We ran RPBE on rescaled r2SCAN geometries on an additional Cl atom in a-Ta50Si20N30 (in one cell, at the highest saddle of the easiest endless path, with nearby atoms Ta 2.24, Si 2.40, Ta 2.41, N 2.51, Ta 2.54 Å away, without zero-point energy) (remark: not checked against measurements; for H in metallic glasses such barriers are mostly above the measured ones; a learned potential made the glass) and found that its activation energy of permeation (per atom, from Cl2 gas) is 4.34 eV.
When an additional B atom in a-Ti35Si22N43 (mean over cells, without zero-point energy) is calculated with PBEsol on rescaled r2SCAN geometries (remark: not checked against measurements; an unconverged hop may be higher; for H in metallic glasses such barriers are mostly above the measured ones; a learned potential made the glass), the activation energy of permeation (per atom, from α-rhombohedral B) is 1.87 eV.
We ran RPBE on rescaled r2SCAN geometries on an additional C atom in a-Ru80P20 (in one cell, at the highest saddle of the easiest endless path, with nearby atoms Ru 1.87, Ru 1.91, Ru 2.09, Ru 2.16, Ru 2.26, Ru 2.36 Å away, without zero-point energy) (remark: not checked against measurements; for H in metallic glasses such barriers are mostly above the measured ones; a learned potential made the glass) and found that its activation energy of permeation (per atom, from diamond) is 1.67 eV and its activation energy of diffusion is 1.32 eV.
We ran RPBE on rescaled r2SCAN geometries on an additional He atom in a-Ti37Al27C36 (in one cell, at the highest saddle of the easiest endless path, with nearby atoms Al 2.14, Al 2.15, Al 2.20, C 2.24, C 2.35, Ti 2.51, Ti 2.53, Ti 2.95, Ti 3.17, Ti 3.20 Å away, without zero-point energy) (remark: not checked against measurements; a cell of the glass isn't fully settled; the settled glass's own saddles weren't calculated, which makes the barrier unsure; for H in metallic glasses such barriers are mostly above the measured ones; a learned potential made the glass) and found that its activation energy of permeation (per atom, from He gas) is 2.64 eV.
We ran RPBE on rescaled r2SCAN geometries on an additional Ar atom in a-Ti35Si22N43 (in one cell, at the highest saddle of the easiest endless path, with nearby atoms Ti 2.49, N 2.51, Ti 2.52, N 2.56, Si 2.56, Si 2.63, N 2.68, N 2.68, N 2.78, Ti 3.00 Å away, without zero-point energy) (remark: not checked against measurements; for H in metallic glasses such barriers are mostly above the measured ones; a learned potential made the glass) and found that its activation energy of permeation (per atom, from Ar gas) is 7.47 eV.
We ran PBEsol on rescaled r2SCAN geometries on an additional Br atom in a-Ti35Si22N43 (mean over cells, without zero-point energy) (remark: not checked against measurements; a saddle's energy may be too low, if the glass itself settled; leaves out a cell with no converged saddle; for H in metallic glasses such barriers are mostly above the measured ones; a learned potential made the glass) and found that its activation energy of permeation (per atom, from Br2 gas) is 4.25 eV.
We ran PBEsol on rescaled r2SCAN geometries on an additional N atom in a-Mo2C (mean over cells, without zero-point energy) (remark: not checked against measurements; a saddle's energy may be too low, if the glass itself settled; a cell of the glass isn't fully settled; the settled glass's own saddles weren't calculated, which makes the barrier unsure; for H in metallic glasses such barriers are mostly above the measured ones; a learned potential made the glass) and found that its activation energy of permeation (per atom, from N2 gas) is 1.08 eV.
When an extra C atom in amorphous Ta50N32O18 (mean over cells, without zero-point energy) is calculated with r²SCAN (remark: not checked against measurements; a cell of the glass isn't fully settled; the settled glass's own saddles weren't calculated, which makes the barrier unsure; leaves out a cell with no converged saddle; for H in metallic glasses such barriers are mostly above the measured ones; a learned potential made the glass), the activation energy of permeation (per atom, from diamond) is 2.34 eV.
When an extra B atom in amorphous Al60Ti40 (mean over cells, without zero-point energy) is calculated with r²SCAN (remark: not checked against measurements; a learned potential made the glass), the activation energy of permeation (per atom, from α-rhombohedral B) is 1.08 eV.
We ran RPBE on rescaled r2SCAN geometries on an additional S atom in a-W2N (mean over cells, without zero-point energy) (remark: not checked against measurements; the glass itself settled at a saddle, which makes this unsure; a cell of the glass isn't fully settled; the settled glass's own saddles weren't calculated, which makes the barrier unsure; an unconverged hop may be higher; leaves out a cell with no converged saddle; for H in metallic glasses such barriers are mostly above the measured ones; a learned potential made the glass) and found that its activation energy of permeation (per atom, from triplet S2 gas) is 2.34 eV.
We ran PBEsol on rescaled r2SCAN geometries on an extra C atom in amorphous Ta50C25N25 (mean over cells, without zero-point energy) (remark: not checked against measurements; one hop may have a higher saddle; exchange with the host's own atoms wasn't searched, and may be easier; for H in metallic glasses such barriers are mostly above the measured ones; a learned potential made the glass) and found that its activation energy of permeation (per atom, from diamond) is 2.74 eV.
We ran PBEsol on rescaled r2SCAN geometries on an additional Ar atom in a-TiN (mean over cells, without zero-point energy) (remark: not checked against measurements; leaves out a cell with no converged saddle; for H in metallic glasses such barriers are mostly above the measured ones; a learned potential made the glass) and found that its activation energy of permeation (per atom, from Ar gas) is 7.06 eV.